First-principles data

With r²SCAN+rVV10, we obtain for a reconstructed, F-bearing fluorinated wurtzite ZnO(10-10) surface with 0.7 HF/nm² adsorbed (1.34 nm² cell) (remark: a rebuilt layer, which a real surface needn't reach; from a provisional projection) a ⟨ICOHP⟩ of F–Zn bonds for an added F atom bound to 3 Zn with at least one of them over 0.6 Å higher than itself of -0.99 eV and an avg. F-Zn ICOBI bond order (added F bonded to 3 Zn, ≥1 of them over 0.6 Å above it) of 0.10.